1. Si: silicon with 1 B and 2 Sb added, and 2 Si removed, structure 899a02: PBEsol net change in energy since the start -0.32 eV